First-principles data

Compound, Space group, Functional, Result
Zr₂NiBaN₄, No. 63, DFT-r2SCAN, plasma frequency 1.77 eV; rms Fermi velocity 3.63 ×10⁵ m/s; resistivity times mean free path 57.9 ×10⁻¹⁶ Ω m²; lowest plasma frequency 0.71 eV; highest plasma frequency 2.88 eV; resistivity times mean free path along best axis 22.6 ×10⁻¹⁶ Ω m²
ScZr2Ti3N6, C2/m, DFT-r2SCAN, nearest neighbours (Ti–N) 2.13 Å; nearest neighbours (Sc–N) 2.23 Å; nearest neighbours (Zr–N) 2.23 Å
CuCsSe₄, No. 19, r²SCAN+rVV10, mean electron mass 0.84 m_e
K3PaTe8, I-42m, r²SCAN+rVV10, energy above hull 61 meV/atom; cohesive energy 3.26 eV/atom; density 4.81 g/cm³; formation energy with spin-orbit coupling -0.798 eV/atom
Ba₂RbCl₅, No. 71, DFT-HSE06, theoretical band gap 5.77 eV
Sc2Pd6B, R-3m, DFT-r2SCAN, colour CIELAB (L*) 81; colour CIELAB (a*) -4; colour CIELAB (b*) 0.00; colour CIELAB (C*) 4
YAgAl3, I-4m2, DFT-r2SCAN, "electrons per atom (filled shells, Y 4d) 2.2; band centre from the Fermi level (filled shells, Y 4d) -2.10 eV; electrons per atom (filled shells, Ag 4d) 9.7; band centre from the Fermi level (filled shells, Ag 4d) -5.85 eV; electrons per atom (filled shells, Al 3p) 2.4; band centre from the Fermi level (filled shells, Al 3p) -3.20 eV"
AgCmSe₂, No. 113, r²SCAN+rVV10 shifted to the HSE06 gap, refractive index at long wavelengths 2.82; electronic permittivity 7.96; refractive index at 589 nm 3.20; birefringence at long wavelengths 0.070; birefringence at 589 nm 0.022; onset of direct absorption at 1 per μm 2.24 eV